{"formula": "a shorted capacitor of polar (Pca21) Hf0.5Zr0.5O2 (001) between Ti-ended TiN(111) electrodes", "case": "6 cation planes thick, ordered alloy, rock-salt TiN strained to fit the film, abrupt single-domain model, polarization counted from cubic fluorite, at the interface that the polarization points toward", "xc": "r²SCAN+rVV10", "remark": "not checked against measurements; the film became distorted at an interface; the film reconstructed here", "areal density of O(film)–Ti(electrode) contacts [per nm²]": 22.7, "minimum distance between O in the film and Ti in the electrode [Å]": 2.08, "average O(film)–Ti(electrode) contact distance [Å]": 2.18, "areal density of Hf(film)–Ti(electrode) contacts [per nm²]": 12.6, "minimum distance between Hf in the film and Ti in the electrode [Å]": 2.86, "average Hf(film)–Ti(electrode) contact distance [Å]": 3.27}
{"formula": "t-KNbO3(001) (space group P4mm) between TiC(001) electrodes in short circuit", "case": "16 cation planes thick, ending in NbO2 below and KO above, rock-salt TiC strained to fit the film, abrupt single-domain model, polarized away from the top interface, at the interface that the polarization points away from", "xc": "r²SCAN+rVV10", "remark": "not checked against measurements; the electrode is strained by up to 8.1%", "areal density of O(film)–Ti(electrode) contacts [per nm²]": 6.3, "minimum distance between O in the film and Ti in the electrode [Å]": 1.86, "average O(film)–Ti(electrode) contact distance [Å]": 1.86, "areal density of K(film)–Ti(electrode) contacts [per nm²]": 31.7, "minimum distance between K in the film and Ti in the electrode [Å]": 3.13, "average K(film)–Ti(electrode) contact distance [Å]": 3.40}
{"formula": "shorted metal-ferroelectric-metal structure of Pca2_1 Hf0.5Zr0.5O2(001) with Ti-terminated TiC(111) as top and bottom electrodes", "case": "8 cation planes thick, ordered alloy, rock-salt TiC strained to fit the film, abrupt single-domain model, polarization counted from cubic fluorite, at the interface that the polarization points toward", "xc": "r²SCAN+rVV10", "remark": "not checked against measurements; the film became distorted at an interface; the film reconstructed here", "areal density of O(film)–Ti(electrode) contacts [per nm²]": 22.7, "minimum distance between O in the film and Ti in the electrode [Å]": 2.09, "average O(film)–Ti(electrode) contact distance [Å]": 2.22, "areal density of Hf(film)–Ti(electrode) contacts [per nm²]": 11.4, "minimum distance between Hf in the film and Ti in the electrode [Å]": 2.93, "average Hf(film)–Ti(electrode) contact distance [Å]": 3.24}
{"formula": "short-circuited Ti(0001)/ZrO2(111)/Ti(0001) capacitor with a polar Pca2_1 film", "case": "6 cation planes thick, hcp Ti strained to fit the film, single domain, polarization counted from cubic fluorite, at the interface that the polarization points away from", "xc": "r²SCAN+rVV10", "remark": "not checked against measurements; the electrode is strained by up to 7.4%; an electrode reconstructed; an interface reacted", "areal density of O(film)–Ti(electrode) contacts [per nm²]": 17.5, "minimum distance between O in the film and Ti in the electrode [Å]": 1.97, "average O(film)–Ti(electrode) contact distance [Å]": 2.08, "areal density of Zr(film)–Ti(electrode) contacts [per nm²]": 39.4, "minimum distance between Zr in the film and Ti in the electrode [Å]": 3.00, "average Zr(film)–Ti(electrode) contact distance [Å]": 3.40}
{"formula": "t-KNbO3(001) (space group P4mm) between TiN(001) electrodes in short circuit", "case": "17 cation planes thick, ending in KO, rock-salt TiN strained to fit the film, abrupt single-domain model, polarity named as it started, at the interface that the polarization points away from", "xc": "r²SCAN+rVV10", "remark": "not checked against measurements; the electrode is strained by up to 6.0%; the film lost most of its polarization as it relaxed", "areal density of O(film)–Ti(electrode) contacts [per nm²]": 6.3, "minimum distance between O in the film and Ti in the electrode [Å]": 1.76, "average O(film)–Ti(electrode) contact distance [Å]": 1.76, "areal density of K(film)–Ti(electrode) contacts [per nm²]": 31.7, "minimum distance between K in the film and Ti in the electrode [Å]": 3.03, "average K(film)–Ti(electrode) contact distance [Å]": 3.43}
{"formula": "t-BaTiO3(001) (space group P4mm) between TiC(001) electrodes in short circuit", "case": "16 cation planes thick, ending in TiO2 below and BaO above, rock-salt TiC strained to fit the film, abrupt single-domain model, polarized toward the top interface, at the interface that the polarization points away from", "xc": "r²SCAN+rVV10", "remark": "not checked against measurements; the electrode is strained by up to 8.2%", "areal density of O(film)–Ti(electrode) contacts [per nm²]": 12.7, "minimum distance between O in the film and Ti in the electrode [Å]": 2.07, "average O(film)–Ti(electrode) contact distance [Å]": 2.07, "areal density of Ti(film)–C(electrode) contacts [per nm²]": 6.4, "minimum distance between Ti in the film and C in the electrode [Å]": 2.19, "average Ti(film)–C(electrode) contact distance [Å]": 2.19}